Task: estimate the r2SCAN result for NaCdGaF₆ [P3̄1c].
Answer: F 2p PDOS per atom integrated over occupied states 5.7 and occupied F 2p band center relative to the valence band maximum -1.38 eV

Q: What does r²SCAN+rVV10 give for InAsSe₃S [P1]?
A: The B/G is 1.93, the longitudinal wave speed cL is 2.90 km s⁻¹, the shear sound velocity is 1.60 km s⁻¹, the vm is 1.79 km s⁻¹, the θD is 176 K and the amorphous limit of the lattice thermal conductivity is 0.37 W/(m K).

Q: What does r2SCAN give for RhTeS [P2₁/c]?
A: The N(EF) including spin-orbit coupling is 0.67 per eV per atom.

Q: What does r2SCAN give for LiCeCuS₃ [P2₁/m]?
A: The ⟨V_Bader⟩(Li) is 3.7 Å^3, the ⟨V_Bader⟩(Ce) is 18.5 Å^3, the ⟨V_Bader⟩(Cu) is 12.1 Å^3 and the ⟨V_Bader⟩(S) is 26.8 Å^3.

Task: estimate the r2SCAN result for MnAu₃Zn₄ [I4/mmm].
Answer: μ_0M_s 0.39 T and spin polarization ratio at the Fermi level 7 %

Task: estimate the HSE06 result for LiCSO3F3 [P21/c].
Answer: calculated energy band gap 8.66 eV

Task: estimate the r2SCAN result for CaPtZnGa₂ [Imm2].
Answer: Pt 5d PDOS per atom integrated over occupied states 9.2, occupied Pt 5d band center relative to the Fermi level -3.44 eV, Zn 3d PDOS per atom integrated over occupied states 10, occupied Zn 3d band center relative to the Fermi level -7.43 eV, Ga 4s PDOS per atom integrated over occupied states 1.3 and occupied Ga 4s band center relative to the Fermi level -6.59 eV

Task: estimate the HSE06 result for Nb₂P₄O₁₅ [P1̄].
Answer: calculated energy band gap 5.30 eV